crystal  space group  case  method  remark  result
Cu$_2$AuPd$_2$  -  (001) film, ~9 Å thick ({110} of the parent tetragonal lattice), outermost Pd replaced by Pt  HSE  -  DOS within ~0.2 eV of E$_F$ 0.280 states/eV per atom
TaMoSe4  Cm  sheet, 2 layers  GGA-PBEsol  -  DOS within ~0.2 eV of E$_F$ 0.245 states/eV per atom
La3Ni2Ge2  Immm  (100) surface, 4.3 Å film  r²SCAN  -  DOS within ~0.2 eV of E$_F$ 1.196 states/eV per atom
CrMoW (100) surface  P4/nmm, No. 129  6.1-Å-thick slab  HSE12s+SOC  -  DOS within ~0.2 eV of E$_F$ 0.553 states/eV per atom
PtIr  -  (001) film, ~8 Å thick, outermost Ir replaced by Ni  DFT-LDA  -  DOS within ~0.2 eV of E$_F$ 1.612 states/eV per atom
Zn$_2$MgSrSi$_2$  P$\bar{3}$m1, No. 164  -  MS-PBEl  -  DOS within ~0.2 eV of E$_F$ 0.141 states/eV per atom
Hf2MoRu  P4/mmm  -  DFT-LDA  -  DOS within ~0.2 eV of E$_F$ 0.783 states/eV per atom; ⟨v$_F$⟩ 5.360 10⁵ m/s
BiLa$_2$S  R$\bar{3}$m, No. 166  -  GGA-PBEsol  -  DOS within ~0.2 eV of E$_F$ 0.512 states/eV per atom; ⟨v$_F$⟩ 4.348 10⁵ m/s; G$_H$ 35.13 GPa; isotropic Young's modulus in the Voigt–Reuss–Hill (VRH) scheme 89.78 GPa; elastic stiffness constant C$_{11}$ 111.6 GPa; elastic stiffness constant C$_{12}$ 35.91 GPa
Zn$_3$AuMg$_4$ (10$\bar{1}$0) surface  R$\bar{3}$m, No. 166  5.3-Å-thick slab  GGA-PBEsol  -  DOS within ~0.2 eV of E$_F$ 0.427 states/eV per atom
LaScTiIr2  I-4m2  (100) surface, 8.5 Å film  optB86b-vdW  -  DOS within ~0.2 eV of E$_F$ 1.004 states/eV per atom
Ga$_3$PdSr$_2$ (11$\bar{2}$0) surface  P$\bar{6}$m2, No. 187  4.3-Å-thick slab  GGA-PBEsol  doubtful  DOS within ~0.2 eV of E$_F$ 0.694 states/eV per atom
InPd$_2$SrSi (100) surface  P4/nmm, No. 129  8.7-Å-thick slab  optB88-vdW  -  DOS within ~0.2 eV of E$_F$ 0.684 states/eV per atom
Au3Ga2Al  -  (001) film, about 10 Å thick ({001} on the underlying tetragonal axes), with Cu for the outermost Au  HSE12  -  DOS within ~0.2 eV of E$_F$ 0.157 states/eV per atom
Sc$_4$CS$_3$ (100) surface  I4/mmm, No. 139  5.0-Å-thick slab  r²SCAN  -  DOS within ~0.2 eV of E$_F$ 0.430 states/eV per atom
ZnLaSi (11$\bar{2}$0) surface  P$\bar{6}$m2, No. 187  4.2-Å-thick slab  r²SCAN  -  DOS within ~0.2 eV of E$_F$ 1.074 states/eV per atom
V$_2$PtS$_6$  C2/m, No. 12  sheet, 2L  MGGAC  -  DOS within ~0.2 eV of E$_F$ 0.161 states/eV per atom
Ti$_2$MgC  P6$_3$/mmc, No. 194  -  AM05  -  DOS within ~0.2 eV of E$_F$ 0.767 states/eV per atom
InPd4Sb3  Imm2  -  r2SCAN+rVV10  -  DOS within ~0.2 eV of E$_F$ 0.420 states/eV per atom
Sr2Pd2Al  Fdd2  -  r²SCAN  -  DOS within ~0.2 eV of E$_F$ 0.513 states/eV per atom
Au$_6$Sr$_2$Ba  -  (10-10) film, thickness ≈ 7 Å, indexed as {11-20} in the underlying hexagonal cell, Cu substituted for the outermost Au  HSE  -  DOS within ~0.2 eV of E$_F$ 0.237 states/eV per atom
Pd$_3$Sb$_2$ (010) surface  Ibam, No. 72  21.7-Å-thick slab  GGA-PBEsol  -  DOS within ~0.2 eV of E$_F$ 0.404 states/eV per atom
Mg2RhSi  P63/mmc  (10-10) surface, 10.8 Å film  GGA-PBEsol  doubtful  DOS within ~0.2 eV of E$_F$ 0.407 states/eV per atom
TiErGe (100) surface  P4/nmm, No. 129  4.0-Å-thick slab  DFT-LDA  -  DOS within ~0.2 eV of E$_F$ 2.003 states/eV per atom; spin polarisation in the vicinity of the Fermi level -29.38 %; maximum spin magnetic moment on a single atom 2.784 Bohr magnetons
CaGe$_3$ (101) surface  I4/mmm, No. 139  12.6-Å-thick slab  r²SCAN  -  DOS within ~0.2 eV of E$_F$ 0.390 states/eV per atom
Au$_2$Zr (100) surface  I4/mmm, No. 139  7.1-Å-thick slab  HSE  -  DOS within ~0.2 eV of E$_F$ 0.527 states/eV per atom
Ti4N5  I4/m  (100) surface, 13.2 Å film  optB88-vdW  -  DOS within ~0.2 eV of E$_F$ 0.219 states/eV per atom
Zn$_4$ScLa$_5$  -  (110) film, ~8 Å thick, outermost Zn replaced by Cu  vdW-DF-C09  -  DOS within ~0.2 eV of E$_F$ 1.177 states/eV per atom
BaHg2  Imma  (110) surface, 6.5 Å film  WC  -  DOS within ~0.2 eV of E$_F$ 0.913 states/eV per atom
AuRu$_4$Sc$_5$  P4/mmm, No. 123  -  SOGGA  -  DOS within ~0.2 eV of E$_F$ 0.629 states/eV per atom
PbHf$_2$C (11$\bar{2}$0) surface  P6$_3$/mmc, No. 194  6.7-Å-thick slab  GGA-PBEsol  -  DOS within ~0.2 eV of E$_F$ 0.618 states/eV per atom
RhPd5  P4/mmm  (110) surface, 3.9 Å film  r2SCAN+D3(BJ)-ATM  doubtful  DOS within ~0.2 eV of E$_F$ 1.932 states/eV per atom
Zn$_6$Pt$_3$Sr$_2$ (10$\bar{1}$0) surface  P$\bar{6}$2m, No. 189  13.3-Å-thick slab  HSE  -  DOS within ~0.2 eV of E$_F$ 0.359 states/eV per atom